First-principles data

| Compound | Symmetry | System | Theory | Remark | Migration energy Em within the (001) plane excluding ZPE [eV] | Migration energy Em within the (001) plane including r2SCAN ZPE [eV] |
|---|---|---|---|---|---|---|
| WSi2 | I4/mmm | S migration by the interstitial mechanism | RPBE on rescaled r²SCAN geometries | not checked against measurements | 1.11 | 1.09 |
| Pd2Si | P-62m | He migration by the interstitial mechanism | PBEsol on rescaled r²SCAN geometries | not checked against measurements | 1.52 | 1.52 |